Calculated properties

MgPb2Br5Cl (space group Cm) was studied in PBEsol, where its formation enthalpy equals -1.26 eV atom⁻¹.